Simulation summary

a bilayer of HfSSe (Se-Hf-S from the bottom) on ZrS2 in AbC BaC stacking, sites lettered from the bottom, anions in capitals, strained to a common lattice by r²SCAN+rVV10 (remark: not checked against measurements) => E_v(Γ) vs. top-surface vacuum level -6.113 eV, projected weight of the highest-energy valence band state on layer 1 from the bottom 0.00 %, projected weight of the highest-energy valence band state on layer 2 from the bottom 100 %, E_CBM at M w.r.t. the vacuum above the top surface -5.267 eV, fraction of the CBM state localized on layer 1 from the bottom 99 %, fraction of the CBM state localized on layer 2 from the bottom 1 %
V on Ru's site in amorphous Ru72B28, mean over sites by DFT-r2SCAN (remark: a learned potential made the glass) => Bader effective charge of V, positive for electron loss 1.22 e, Bader volume of V 8.7 Å^3, atomic magnetic moment of V 0 μ_B, first-neighbour distance of the V atom 2.25 angstrom
silicon (space group Fd-3m) substitutionally doped with titanium to 3.9×10²⁰ atoms/cm³ (0.781 atomic percent), periodic array of neutral dopants, at the undoped r2SCAN lattice, no spin-orbit coupling by LAK on r²SCAN geometries (remark: not checked against measurements) => number of free charge carriers in the host bands per impurity atom 0.00
monoclinic (P21/c) HfO2 with Nd on 6.25% of the cation sites and compensating vacancies on 1.56% of the O sites, clamped to the polar phase's (001) plane at 0% biaxial strain, in its own lowest orientation, one quasi-random Hf30Nd2O63 cell by DFT (LDA) (remark: not checked against measurements) => ε_r^S (static, mean) 17.7, static permittivity normal to the film at fixed strain, with its long axis along the film's normal and its twofold axis in the film's plane 14.9, ε_∞ (mean) 4.98, smallest eigenvalue of the static ε_r tensor at zero strain change 14.7, intermediate principal component of the static permittivity tensor (clamped) 18.8, largest principal static relative permittivity ε^S 19.7
N substituting for O, with H added, near the a-SiO2/a-InGaZnO4 interface, 6.5 Å into the amorphous InGaZnO4 from interface 1 by DFT-HSE06 (remark: one site in one model; the passivant doesn't stay bonded at the defect) => total spin magnetic moment (q = +3) 1 μ_B, highest Hirshfeld atomic spin density, on N, q = +3 0.61 μ_B
a-HfO2, initially bare, with O swapped for 2 Cl at 5.0 nm⁻², recoil ejection of HfCl4 from the surface, kick along the outward normal to the group HfCl4 as a whole with ligands that it shared with its neighbours, which has 1 Hf-O, 1 Hf-Cl and 1 Cl-Hf bonds to the surface and whose Hf lies 1.94 Å below the highest atom, 1.19 nm² cell at 0 K by RPBE on r²SCAN geometries (remark: not checked against measurements; a learned potential made the glass) => unrelaxed removal energy of neutral HfCl4 (all atoms fixed) 2.38 eV
Al (space group Fm-3m), random substitution of aluminum by argon, 2.9 per 100 lattice sites by DFT-PBEsol (remark: many defects may have changed form on relaxing) => theoretical density 2.71 g/cm^3, volume change relative to the perfect crystal with the same number of lattice sites (uncertainty at least 0.5 percentage points) 3.4 %
interstitial W in amorphous LaAlO3, charge +3, Fermi level at mid-gap, mean over cells' lowest sites by PBEsol on r²SCAN geometries (remark: not checked against measurements; a learned potential made the glass) => insertion energy relative to bulk W 2.01 eV, solution energy with a gas-phase W atom as reference -7.14 eV